| Formula | Case | Method | Remark | Result |
|---|---|---|---|---|
| bare Ru(0001) surface | reaction Ru(cymene)(chd) → Ru(cymene)* + chd* (Ru(cymene)(chd) = (1,3-cyclohexadiene)(p-cymene)ruthenium), lateral cell area: 1.01 nm² | rev-vdW-DF2//r2SCAN+rVV10 | not checked against measurements | reaction energy to the adsorbed products relative to the separated reactants (annealed surface) -3.69 eV |
| low-density non-crystalline InGaZnO₄ (mass density 5.53 g/cm³) | Zn atom (bonded to 4 O; 3.14 Å from the defect) at interstitial H (charge -1; as H on metal; nearest metals Zn at 1.6 Å, Ga at 2.0 Å, Zn at 3.0 Å, Zn at 3.1 Å and In at 3.2 Å) | r²SCAN | not checked against measurements; a learned potential made the glass; usually not the lowest form at this charge; without the cell's charged background, about 0.2 eV higher per unit of positive charge; with the core hole its sign may differ | initial-state Zn 1s binding energy relative to the average for zinc in the defect-free film -0.39 eV; Zn 1s binding energy shift without final-state effects, relative to the same atom in the absence of the defect -0.34 eV |
| substrate-free HfO₂ film with a thickness of 8 cation layers, cut parallel to the (101) plane of the polar Pca21 crystal | P ∥ c, F⁻(ads) on the P+ face and H⁺(ads) on the P− face, 1 of each per 36 Å² cell | one-shot HSE06 on r2SCAN+rVV10 orbitals and geometries | not checked against measurements; sensitive to the arrangement of H; the k-mesh can miss a band edge | Eea relative to the bulk conduction-band edge (positively polarised face) 1.65 eV; EA (bulk band edge, negative polar face) 0.76 eV |
| amorphous SiO2 with 4.1 OH per nm² | reaction OH* + MeSO3H → O3SMe* + H2O (surface group's replacement), 1.45 nm² cell | HSE06-D3(BJ)//r2SCAN+rVV10 | not checked against measurements; one patch of a glass that a learned potential made | adsorption energy before reaction (negative if bound) -1.21 eV; E_rxn (separated products vs. separated reactants) -0.48 eV; reaction energy for the lowest-energy site found, between separated reactants and separated products -0.54 eV; ΔE_rxn from the separated reactants to the adsorbed products, prior to desorption -1.02 eV; product desorption energy 0.54 eV |